Mg2Ni2Ga (Immm) by r²SCAN => small-sphere absorption in water over the 400–700 nm range 19 μm²/μm³, small-sphere absorption in water over the 700–1350 nm range 6.7 μm²/μm³
thallium oxide Tl₃O₄ (Fd3̄m) by r²SCAN => average Tl Bader charge 1.42 e, average O Bader charge -1.07 e
lanthanum cobalt arsenide LaCo₂As₂ (I4/mmm) by r²SCAN => d(log moment)/d(log volume) 0.46, hydrostatic bulk modulus 93.9 GPa
Ti₅Zn₃ intermetallic (P4/mmm) by r²SCAN => imaginary part of the interband dielectric function at 3 eV 12, imaginary part of the interband dielectric function at 5 eV 5.7
PtIn4 (P4/mmm) by r²SCAN => Pt 5d PDOS per atom integrated over occupied states 9.0, platinum 5d band centre (filled states only, Fermi level at zero) -3.67 eV, In 5s PDOS per atom integrated over occupied states 1.1, indium 5s band centre (filled states only, Fermi level at zero) -5.51 eV, In 5p PDOS per atom integrated over occupied states 1.9, indium 5p band centre (filled states only, Fermi level at zero) -3.26 eV
yttrium cobalt nickel silicide YCoNiSi₂ (I4̄m2) by r²SCAN => Re εr at 633 nm wavelength -2.1, ε2 at 633 nm 11
SrPd₂In intermetallic (Pmma) by r²SCAN => bare intraband plasma frequency ħω_p 4.53 eV, unscreened plasma energy (minimum over polarisation directions) 4.11 eV, lowest plasmon excitation energy 9.92 eV, −Re(ε)/Im(ε) at a wavelength of 633 nm 0.56, solar-weighted absorptance of an optically thick sample 38 %, T_lum (film thickness 10 nm) 33 %
KLiPbCl4 (P21/m) by r²SCAN+rVV10 => magnitude of the Li quadrupole coupling constant 0.026 MHz, max. NQR freq. (Li) 0.014 MHz, Vzz at the Pb nucleus 17.0 ×10²¹ V/m², Pb quadrupolar asymmetry parameter ηQ 0.29